* Pnma Mg₂SiO₄(100) covered by Fm3̄m TiC(100): r2SCAN+rVV10 shortest film–substrate distance 2.16 Å, interfacial dipole shift 1.18 eV
* R-3 BaSnF6(01-12) on R-3c InF3(10-14): r2SCAN+rVV10 with HSE06 band edges valence-band edge of BaSnF₆ above that of InF₃ 0.115 eV, conduction-band edge of BaSnF₆ above that of InF₃ 1.43 eV
* Fm3̄m Pt(110) contact on F4̄3m BAs(110): r2SCAN+rVV10 with HSE06 band edges (remark: this method failed a lab check: a barrier's change between two metals on one substrate) n-type SBH 1.25 eV, p-type SBH 0.506 eV
* P63/mmc Ti(10-10) on I41/amd CaCrO4(100): r2SCAN+rVV10 (remark: this method failed a lab check: work of separation) work of separation 5.52 J/m²
* Fd3̄m CoAl₂O₄(100) covered by Fm3̄m RbF(100): r2SCAN+rVV10 shortest film–substrate distance 1.72 Å, interfacial dipole shift -2.51 eV
* P31c Si₃N₄(101̄0)/Pnma CsPbBr₃(010) junction: r2SCAN+rVV10 with HSE06 band edges valence-band edge of Si₃N₄ above that of CsPbBr₃ -2.21 eV, conduction-band edge of Si₃N₄ above that of CsPbBr₃ 2.27 eV
* F-43m ZnTe(110) on Fm-3m LiI(100), fit 3: r2SCAN+rVV10 with HSE06 band edges valence-band edge of ZnTe above that of LiI 1.31 eV, conduction-band edge of ZnTe above that of LiI -1.62 eV
* TeO3 (Pnma): DFT (r2SCAN) r2SCAN-calculated ε_inf 4.45
* Pm3̄m CsPbCl₃(100) covered by Fm3̄m LiF(100): r2SCAN+rVV10 work of separation 0.303 J/m², shortest film–substrate distance 2.83 Å, interfacial dipole shift -0.0903 eV
* InₓGa₁₋ₓAs (x = 0.875)/InₓAl₁₋ₓP (x = 0.875) interface on In₀.₇₅Al₀.₂₅As(001): HSE06+SOC conduction-band edge of In₀.₈₇₅Al₀.₁₂₅P above that of In₀.₈₇₅Ga₀.₁₂₅As 0.624 eV, valence-band edge of In₀.₈₇₅Ga₀.₁₂₅As above that of In₀.₈₇₅Al₀.₁₂₅P 0.399 eV, calculated E_g(In₀.₈₇₅Ga₀.₁₂₅As) 0.353 eV, calculated E_g(In₀.₈₇₅Al₀.₁₂₅P) 1.38 eV
* P4̄m2 AlInP₂(100) [zincblende (110)] covered by I4₁/amd TiO₂(112), fit 2: r2SCAN+rVV10 work of separation 1.02 J/m², shortest film–substrate distance 1.67 Å, interfacial dipole shift 0.488 eV
* Fm-3m Cu(100) on Pnma CaSnO3(010): r2SCAN+rVV10 (remark: this method failed a lab check: work of separation) work of separation 1.78 J/m²
* P3̄1m Li₂ZrF₆(101̄0)/R3̄c AlF₃(101̄4) junction, fit 2: r2SCAN+rVV10 with HSE06 band edges valence-band edge of Li₂ZrF₆ above that of AlF₃ -0.424 eV, conduction-band edge of Li₂ZrF₆ above that of AlF₃ -2.19 eV
* amorphous Zr1O1.22N0.52 on GaN: r2SCAN with hybrid band edges (remark: a learned potential made the glass; this method failed a lab check: barrier for electrons) electron injection barrier 0.806 eV
* Au(111) contact to monolayer SnSe: r2SCAN+rVV10 with HSE06 band edges (remark: this method failed a lab check: a barrier's change between two contacts, against spectra) n-type SBH 1.06 eV, p-type SBH 0.482 eV
* amorphous ZrO₂ with a SnZn metal gate: DFT (r2SCAN) (remark: a learned potential made the glass; this method failed a lab check: effective work function on HfO₂) effective work function 4.04 eV
* Mn₃Fe₃Co₂Ni₄ (P4/mmm): DFT (r2SCAN) volume per atom 12 Å³ per atom
* Fm3̄m CsF(110)/Cmce Ba₂PdF₆(100) junction, fit 2: r2SCAN+rVV10 with HSE06 band edges valence-band edge of CsF above that of Ba₂PdF₆ -1.02 eV, conduction-band edge of CsF above that of Ba₂PdF₆ 2.30 eV
* Fm-3m Ir(100) on F-43m ZnS(100), fit 2: r2SCAN+rVV10 shortest film–substrate distance 2.33 Å, interfacial dipole shift -0.890 eV
* Zr₃P (Pnma): DFT (PBEsol) shear modulus of elasticity 62 GPa, Young's modulus (Y) 160 GPa
* Fm3̄m MgS(100) covered by Fm3̄m ScS(100), fit 2: r2SCAN+rVV10 (remark: this method failed a lab check: work of separation) work of separation 0.396 J/m²
* Fm-3m BaO(100) on P41212 TeO2(100): r2SCAN+rVV10 with HSE06 band edges valence-band edge of BaO above that of TeO₂ 0.877 eV, conduction-band edge of BaO above that of TeO₂ -0.0219 eV
* P42/mnm TiO2(110) on P42/nmc HfO2(100): r2SCAN+rVV10 with HSE06 band edges valence-band edge of TiO₂ above that of HfO₂ 0.517 eV, conduction-band edge of TiO₂ above that of HfO₂ -2.41 eV
* B₄C (P1̄): r2SCAN+rVV10 theoretical density 2.55 g/cc, decomposition energy ΔE_d (compound minus competing phases) -43 meV per atom, atomization energy per atom 6.69 eV/atom; vs experimental value: B4C (R-3m): density 2.52 g/cm³ (rhombohedral), cohesive energy 3020 kJ/mol
* P31c Si3N4(10-10) on Cmcm La3TaO7(001): r2SCAN+rVV10 work of separation 2.72 J/m², shortest film–substrate distance 1.61 Å
* I4/mmm ZrAl₃(001) contact on Fm3̄m CdF₂(111): r2SCAN+rVV10 with HSE06 band edges (remark: this method failed a lab check: a barrier's change between two metals on one substrate) n-type SBH 0.0516 eV, p-type SBH 5.17 eV
* Pnma La₂TiO₅(001) covered by Pm3̄m KMgF₃(110): r2SCAN+rVV10 work of separation 1.07 J/m², shortest film–substrate distance 2.04 Å, interfacial dipole shift 1.16 eV
* La₂Th₂O₇ (R3̄m): DFT (r2SCAN) shear modulus of elasticity 67 GPa, Young's modulus (Y) 175 GPa
* MgI₂ in bilayer form: r2SCAN+rVV10 work of separation 0.181 J/m², shear stiffness 8.28 GPa/nm, spacing between the closest atomic planes of the two layers 3.56 Å
* Fm-3m KCl(110) on F-43m CdSe(110), fit 3: r2SCAN+rVV10 work of separation 0.587 J/m², shortest film–substrate distance 2.67 Å, interfacial dipole shift -1.69 eV
* Ti2GaN (P63/mmc), (10-10) surface: DFT (r2SCAN) WF 3.9 eV
* LiSi₂N₃ (P6₁): DFT (r2SCAN) volume per atom 10 Å³ per atom